DFT results

When Au8Cu2In in C2/m is calculated with r2SCAN meta-GGA, the field gradient Vzz (Cu) is 0.32 ×10²¹ V/m², the field gradient's asymmetry (Cu) is 0.73, the quadrupole coupling size (Cu) is 1.70 MHz, the highest NQR line (Cu) is 0.922 MHz, the field gradient Vzz (In) is -5.72 ×10²¹ V/m² and the field gradient's asymmetry (In) is 0.46.